Calculated properties

Q: What does r²SCAN+rVV10 give for the reaction [C2H5O]* + Hf(MeCp)2Me(OMe) → Me* + [C2H5O]Hf(MeCp)2(OMe) (Hf(MeCp)2Me(OMe) = methoxo(methyl)bis(methylcyclopentadienyl)hafnium) at a full inhibitor layer of ethanol (bound by EtOH → C2H5O* + ½ H2; 5.7 per nm²), less one molecule per cell, on pristine Ru(0001) (lateral cell area: 1.57 nm²) (remark: not checked against measurements; the separated products may be too high)?
A: The reaction energy from the separated reactants to the separated products is 0.36 eV.

Task: estimate the RPBE//rev-vdW-DF2 result for the dissociation of adsorbed CHC(O)CF2O into adsorbed CHC(O)CFO and F on Cu(111) (remark: not checked against measurements).
Answer: ΔE of reaction with adsorbates at infinite separation -0.90 eV